Calculated properties

At the DFT (r2SCAN) level, Na2HgO2 in I4/mmm shows a net spin moment of 0.0 μ_B/atom.

At the r²SCAN+rVV10 level, CsGeF3 in R3m shows a net spin moment of 0.0 μ_B/atom.

According to DFT (r2SCAN), Ni2Si5P7 in C2 has a net spin moment of 0.0 μ_B/atom.

At the DFT (r2SCAN) level, RbTe in Pbam shows a net spin moment of 0.0 μ_B/atom.